We ran PBEsol on a perovskite-type SrTiO₃/CaTiO₃ superlattice with (001) interfaces (alternating layers 1 and 3 cation planes thick, mechanically free) (remark: not checked against measurements) and found that its ΔE vs. 0.25 SrTiO₃ (perovskite) + 0.75 CaTiO₃ (perovskite) is 35.9 meV per formula unit.